Simulation summary

wurtzite aluminum nitride, Zr_{Al}–V_{Al}, charge +1, spin 3/2, about Cs symmetry, nucleus: Al with 4 N at 1.88 to 1.89 Å, 1.89 Å from the atom with the most spin, mean of 2 alike
functional: PBEsol on HSE06 geometries
remark: the ground state is unsure; the isotropic part lacks core polarization
isotropic ²⁷Al hyperfine coupling a: -7.36 MHz
axial ²⁷Al hyperfine coupling b (A∥ = a + 2b): 0.43 MHz

alpha-alumina, Ge_{Al}–La_{Al}, charge 0, spin 1/2, about C1 symmetry, nucleus: Al with 6 O at 1.80 to 2.01 Å, 3.03 Å from the atom with the most spin
functional: hybrid DFT (HSE06)
remark: this charge is never the stable one; the isotropic part lacks core polarization
isotropic ²⁷Al hyperfine coupling a: -4.00 MHz
axial ²⁷Al hyperfine coupling b (A∥ = a + 2b): 0.47 MHz